Computed values

PBEsol on r2SCAN geometries run on Ta (elemental tantalum) (Im3̄m), S on Ta's site at the coherent twin boundary on (112), after a lateral shift from the ideal structure (remark: not checked against measurements; the reference site may not be converged; a lower structure may be missing) finished: segregation energy at the site closest to the fault plane (negative = bound) = -0.355 eV, segregation energy at the lowest-energy site near the fault (negative = bound) = -0.417 eV
RPBE + defect scattering theory run on PtSi (platinum monosilicide) (Pnma), point defect Ptᵢ (remark: not checked against measurements; the crystal distorts easily, so it may depend on the cell; may depend on the cell's size; may not be converged with the cell's size) finished: direction-averaged residual resistivity per atomic percent in the dilute limit = 24.6 μΩ cm per at.%
r2SCAN on r2SCAN+rVV10 geometries run on glassy ZrO₂, reaction Zr-O + H2O → Zr-OH + H-O of one molecule with one Zr-O bond, at a typical 2.05 Å bond making Zr–O–Zr angles of 99° and 125°, target Zr bonded to 6 O, leaving O to 3 Zr (remark: barely checked against measurements; a learned potential made the glass; other bonds change too; probably about 0.2 eV too low, to judge by coupled cluster on molecules; the search is unsure in glasses with a metal; the attacked bond doesn't fully break) finished: transition state energy E_TS (referenced to the free gas and pristine glass) = 2.06 eV
r2SCAN+rVV10 run on clean (110) facet of W, reaction Zr(NMe2)4 → C8H23N4Zr* + H* (by C-H scission; Zr(NMe2)4 = tetrakis(dimethylamido)zirconium) at a full inhibitor layer of acetylacetone (enol) (bound by Hacac → C5H7O2* + ½ H2; 2.7 per nm²), 1.48 nm² supercell (remark: an unconfirmed saddle) finished: q_B(reacting W, TS) from Bader charge analysis = 0.20 e, q_B(reacting C, TS) from Bader charge analysis = 0.59 e, q_B(reacting H, TS) from Bader charge analysis = -0.33 e
transition-state theory with Eckart tunneling on ωB97M-V//ωB97X-D3(BJ) run on gas-phase addition reaction of MoO₂F₂ with CH₃OH giving MoO(CH₃O)(OH)F₂ (remark: not checked against measurements; may be far slower at low pressure) finished: base-10 logarithm of the high-pressure-limit probability of reaction per collision at 100 °C = -11.4, base-10 logarithm of the high-pressure-limit probability of reaction per collision at 200 °C = -10.2, base-10 logarithm of the high-pressure-limit probability of reaction per collision at 300 °C = -9.4, base-10 logarithm of the high-pressure-limit probability of reaction per collision at 400 °C = -8.8
LAK on r2SCAN geometries run on R3m InGaZnO₄ with 25% of the In atoms replaced by La (3.1×10²¹ cm⁻³), ordered uncharged dopants in a crystal with separate gallium and zinc layers, r2SCAN-optimized lattice of the undoped material, spin-orbit effects ignored (remark: not checked against measurements) finished: valence-band shift ΔE_v relative to the undoped crystal, aligned at the host cores = 0.001 eV, fraction of spectral weight preserved at the valence band edge = 96 %, atom-projected weight of La at the valence band edge E_V = 0.3 %, doping-induced conduction band edge shift (aligned at the host cores) = 0.334 eV, band-unfolding weight of the CBM state = 87 %, lanthanum character of the conduction band edge = 0.7 %
r2SCAN+rVV10 run on 16-formula-unit anatase TiO₂ cell containing 2 In_Ti and 1 oxygen vacancy (V_O), configuration: lowest-energy found, stress: none, space group: Pm (remark: not checked against measurements) finished: effective co-ordination number of indium = 5.2, max. In displacement from ideal site = 0.14 Å, max. O displacement from ideal site = 0.62 Å
rev-vdW-DF2 run on CH₃CH₂CH₂CH₃/RhAl(110) with mixed Al/Rh termination finished: ΔE_ZPE,ads = -0.04 eV, Bader net charge Q_ads = 0.00 e, work function change upon adsorption at one adsorbate per 1.01 nm² = -0.58 eV, wavenumber of the stiffest harmonic adsorbate mode = 3013 cm^-1
DFT-LDA run on rutile TiO₂ with 2 Ti replaced by Sc and 1 oxygen vacancy in a supercell of 8 formula units, film orientation: (101), in-plane lattice: clamped to RuO₂, space group: P1, configuration: lowest in energy found, axes: ideal rutile cell (remark: not checked against measurements) finished: lattice parameter a = 4.582 Å, lattice parameter b = 4.433 Å, unit cell parameter c = 3.047 Å, cell volume per formula unit = 30.87 Å^3, max(abs(α − 90°), abs(β − 90°), abs(γ − 90°)) = 3.2 °
ωB97X-D3(BJ) run on gaseous ReO⁻, quintet, anion of: rhenium monoxide finished: Re–O separation = 1.742 Å
DD-r2SCAN run on zinc-blende Si₀.₅Ge₀.₅ (F4̄3m), point defect Mnᵢ, alloy with ordered site occupancies, energetically preferred defect structure taken separately for each charge (remark: not checked against measurements) finished: minimum eigenvalue of the elastic dipole tensor P(q = +1), electron chemical potential at the VBM (positive for a defect that expands the host) = 3.9 eV, middle of the three eigenvalues of the elastic dipole P, charge state q = +1, Fermi level pinned at the VBM, P > 0 for expansion = 5.4 eV, largest principal value of the elastic dipole tensor in charge state +1 with the Fermi level at the VBM (positive for lattice expansion) = 5.4 eV
rev-vdW-DF2 run on B interstitial inside the layer of free-standing monolayer 2H-WSe₂ (remark: the same atoms are lower as another defect; not checked against measurements) finished: binding energy of the free neutral atom to the sheet (positive if bound) = 3.28 eV
ωB97X-D3(BJ) run on gaseous CoCl2(py), name: dichloro(pyridine)cobalt finished: distance from central Co to ligand Cl = 2.166 Å, Co–N separation = 2.062 Å, Cl–Co–Cl valence angle = 148 °, minimum bond angle θ(Cl–Co–N) = 105 °, largest ∠Cl–Co–N = 106 °
RPBE ΔSCF on r2SCAN+rVV10 geometries run on p(2×1)-O/Mo(110) (0.5 ML, threefold hollow), surface Mo atom (bonded to O and 10 Mo, and to C of the adsorbate; 1.1 Å below the adsorbate-free surface's top heavy atom) beside intact adsorbed 3-hexyne, surface concentration Γ = 0.89 nm⁻² (remark: its lab check passed, but had no case like this; a bond of the surface opens) finished: Mo 3d5/2 BE (vs. E_F, one-point calibration to experiment) = 228.18 eV, molybdenum 3d5/2 core-electron binding energy shift (ΔCEBE) from the same level in the substrate = 0.29 eV
r2SCAN+rVV10 run on (0001) face of beta-Si₃N₄ carrying 6.0 NH₂ sites and 6.0 NH sites per nm², band of the wag of NH2 bonded to N (mixed with the N-N stretch of NH2 bonded to N; one mode per cell) at the reacting site after the step N-MoF5* + N2H4 → N-MoF4(NHNH2)* + HF (earlier: MoF6 binds at N-H and loses F as HF; one surface proton had also moved), cell area 1.5 nm² (remark: such values missed their lab check in r2SCAN+rVV10; the product may have lower forms) finished: ω_harm = 874 cm^-1, harmonic vibrational frequency upon H-to-D isotopic substitution = 701 cm^-1
HSE06 on r2SCAN geometries run on amorphous InGaZnO_x (In/Ga/Zn molar ratio 5/1/3), O atom (bonded to 4 In; 2.22 Å from the defect) at interstitial H (charge +1; as a hydroxyl; nearest metals In at 2.6 Å, Zn at 2.6 Å, In at 2.6 Å, In at 2.6 Å and In at 2.7 Å) (remark: such values missed their lab check; a learned potential made the glass) finished: electric quadrupole coupling constant C_Q of the O-17 nucleus = 2.46 MHz
scalar-relativistic ωB97M-V run on beryllium–carbon neutral-atom pair in isolation, zero of energy at infinitely separated atoms, lowest electronic state obtained (remark: not checked against measurements) finished: interaction potential at an internuclear distance of 1.2 Å = 1.402 eV, interaction potential at an internuclear distance of 1.3 Å = -0.141 eV, interaction potential at an internuclear distance of 1.4 Å = -1.253 eV
DD-RSH-CAM run on wurtzite indium mononitride (P6₃mc), vanadium dopant on an In site finished: closest vanadium–nitrogen distance, charge state +2 = 1.82 Å, off-center displacement of V (charge state +2) = 0.01 Å
r2SCAN meta-GGA run on AlN (P63mc), ordered alloy with Si on 1 of 8 N sites, wurtzite structure, neutral Al8N7Si cell of symmetry P3m1, in shear on (10-10) along [-12-10], other stresses relaxed finished: relative change in shear-plane spacing at 21% shear strain = 1.3 %, relative change in shear-plane spacing at 24.5% shear strain = 1.7 %, relative change in shear-plane spacing at 26.6% shear strain = 2.0 %, relative change in shear-plane spacing at 27.4% shear strain = 2.0 %, relative change in shear-plane spacing at 28% shear strain = 2.1 %, relative change in shear-plane spacing at 28.9% shear strain = 2.2 %
transition-state theory on optB88-vdW//r2SCAN+rVV10 run on a-Al₂O₃ (7.2 OH/nm²), reaction O-H* + MoO2Cl2 → O-MoO2Cl* + HCl at a full inhibitor layer of phenol (bound by phenol + OH* → C6H5O* + H2O; 3.6 per nm²), cell footprint 1.11 nm², gas pressure set to 10 Pa (remark: not checked against measurements; an unconfirmed saddle; one patch of a glass that a learned potential made; the slab has a lower form; with estimated vibrations) finished: log10[k(400 °C)/s⁻¹] for the adsorbed precursor state reacting = 5.1
r2SCAN+rVV10 run on amorphous SiO2, reaction Si-O + H2O → Si-OH + H-O of one molecule with one Si-O bond, at one 1.63 Å bond picked as typical, with the attacked Si bonded to 4 O, and the leaving O to 2 Si at an angle of 126° to the bond, with the molecule beside it, before it reacts (remark: a learned potential made the glass) finished: distance between the attacked Si and the leaving O = 1.63 Å, Si···O separation of the attacked centre and the guest molecule's O = 3.89 Å, distance between the O of the molecule and the transferred H = 0.97 Å, O(leaving)–H(transferred) distance = 3.29 Å
rev-vdW-DF2//r2SCAN+rVV10 run on a-HfO₂ (6.7 OH/nm²), reaction Hf(NEtMe)4 → HfC12H32N4(H)* (in which the surface's O-H bond parts, with what it took from the surface in brackets; Hf(NEtMe)4 = tetrakis(ethylmethylamido)hafnium) at a full inhibitor layer of acetic acid (bound by AcOH + OH* → C2H3O2* + H2O; 6.7 per nm²), less one molecule per cell,, 1.19 nm² supercell (remark: not checked against measurements; crowded by its periodic images; one patch of a glass that a learned potential made) finished: energy barrier with respect to the adsorbed state = 0.93 eV
HSE06 on r2SCAN+rVV10 geometries run on unsupported (001) slab of rutile TiO₂ (space group P42/mnm) containing 3 cation layers, clean slab with symmetry constraints (remark: not checked against measurements; keeps its phase only while its symmetry is held) finished: specific surface energy (mean of both faces) = 2.16 J m⁻², absolute vacuum-level difference between the two surfaces = 0.00 eV
transition-state theory on r2SCAN+rVV10 run on bare Cu(111), reaction Hf(NMe2)4 → C8H23HfN4* + H* (by C-H scission; Hf(NMe2)4 = tetrakis(dimethylamido)hafnium) at a full inhibitor layer of ethanethiol (bound by EtSH → C2H5S* + ½ H2; 6.1 per nm²), less one molecule per cell,, 1.48 nm² cell, gas at 10 Pa (remark: not checked against measurements; an unconfirmed saddle; with estimated vibrations) finished: Arrhenius activation energy of the surface reaction starting from the adsorbed state at 250 °C = 1.31 eV, log10(A / s⁻¹) for the reaction from the adsorbed state at 250 °C = 9.9, log10[k(250 °C)/s⁻¹] for the adsorbed precursor state reacting = -2.7, lg of the reactive collision probability at the surface at 250 °C = -15.4
transition-state theory on rev-vdW-DF2//r2SCAN+rVV10 (no better than guessing on published processes) run on Co(0001), with a full layer of H in fcc hollows versus amorphous SiO2 with 4.1 OH per nm², initial uptake of HfCl4 after the inhibitor (dimethylamino)trimethylsilane (100 Pa; a full layer wherever it stays), precursor pressure at the surface 10 Pa (remark: this method missed its lab check on sticking probabilities; first steps on ideal surfaces, not a film's selectivity; one patch of a glass that a learned potential made; the limits are for a further step that takes 1 s or no time; the slab has a lower form; this approach missed its lab check on selectivity; uptake on H-covered Co may be too high; uptake on SiO2 may be too high) finished: lower limit of log10 of the uptake rate on H-covered Co over that on SiO2 (150 °C) = -7.1, lower limit of log10 of the uptake rate on H-covered Co over that on SiO2 (250 °C) = -8.0, upper limit of log10 of the uptake rate on H-covered Co over that on SiO2 (150 °C) = 4.9, upper limit of log10 of the uptake rate on H-covered Co over that on SiO2 (250 °C) = 4.0
r2SCAN meta-GGA run on amorphous InGaZnO4 of low density (5.24 g/cm³), Zn atom (bonded to 4 O; 3.10 Å from the defect) at interstitial H (charge +1; as a hydroxyl; nearest metals Ga at 2.5 Å, Zn at 2.7 Å, In at 2.9 Å, Ga at 3.0 Å and In at 3.0 Å) (remark: not checked against measurements; a learned potential made the glass; without the cell's charged background, about 0.2 eV higher per unit of positive charge; with the core hole its sign may differ) finished: Zn 1s binding energy shift in the initial-state approximation, relative to the Zn mean in the pristine film = 0.14 eV, change in the atom's initial-state Zn 1s binding energy on introducing the defect = 0.05 eV
r2SCAN+rVV10 run on Y-doped tetragonal (P42/nmc) ZrO₂ with Y on 6.25% of cation sites and compensating vacancies on 1.56% of O sites, in-plane lattice fixed to the polar phase's (111) plane at 0% biaxial strain, most stable orientation of this phase, one Zr₃₀Y₂O₆₃ special quasirandom structure finished: ECN(Y) = 7.7, d_mean(Y), bond length = 2.315 Å, ECN(Zr) = 6.7, d_mean(Zr), bond length = 2.156 Å, ECN(O) = 3.4, d_mean(O), bond length = 2.164 Å
r2SCAN meta-GGA run on bcc Mo(110) with a thin TaN capping layer made by melt-quenching, overlayer of 45 atoms/nm², configurational average (n = 2), 112 Å² surface supercell (remark: not checked against measurements; a learned potential made the layer) finished: share of surface-reflected electrons that conserve k∥ = 0.29, interband reflection fraction for electrons = 0.44
r2SCAN meta-GGA run on amorphous Ga-Zn mixed oxide with a molar Ga-to-Zn ratio of 1:1, Ga atom (with a share of the trapped electrons; neighbours O at 1.93, 1.94 and 1.95 Å; nearest metal Zn at 2.51 Å; 1.57 Å from the defect) at an O vacancy (charge 0; the missing O was bonded to 2 Ga and 1 Zn; nearest metals Zn at 1.6 Å, Ga at 1.6 Å, Ga at 2.7 Å, Zn at 3.7 Å and Ga at 3.7 Å) (remark: such values missed their lab check; a learned potential made the glass) finished: nuclear quadrupole coupling constant C_Q of ⁷¹Ga = -23.4 MHz, asymmetry parameter η of the electric field gradient tensor = 0.26
DFT (PBEsol) run on wurtzite GaN with In on 8.33% of the cation sites, stress-free, one quasi-random Ga44In4N48 cell, single domain (remark: the same calculation in r2SCAN+rVV10 missed its lab check) finished: piezoelectric coefficient d33 = 3.0 pm/V, piezoelectric coefficient d31 = -1.6 pm/V, piezoelectric coefficient d15 = -3.5 pm/V, clamped-film piezoelectric coefficient d33,f along c = 2.19 pm/V
LAK on r2SCAN geometries run on amorphous InGaZnO_x (In/Ga/Zn molar ratio 2/1/1), In atom (neighbours O at 2.12, 2.16, 2.20, 2.22, 2.23 and 2.30 Å; nearest metal Zn at 2.89 Å; 4.72 Å from the defect) at an O vacancy (charge +1; the missing O was bonded to 1 In, 2 Ga and 1 Zn; nearest metals Ga at 1.8 Å, Ga at 1.9 Å, In at 2.2 Å, Zn at 2.2 Å and In at 3.7 Å) (remark: a learned potential made the glass; this form is never the stable one in HSE06) finished: s contribution to the local spin moment in the PAW sphere = 0.002 electrons, atomic p spin population (PAW sphere) = 0.001 electrons, d spin density integrated over the atom's PAW sphere = 0.000 electrons
rev-vdW-DF2//r2SCAN+rVV10 run on H-covered 4H-SiC(11-20), reaction SiH2(g) + H* → SiH3* (insertion in a surface bond) at a surface Si atom, 1.07 nm² cell (remark: not checked against measurements; a structure isn't fully relaxed) finished: ΔE_ads before reaction (negative if bound) = -0.95 eV, product energy referenced to the separated reactants = -2.42 eV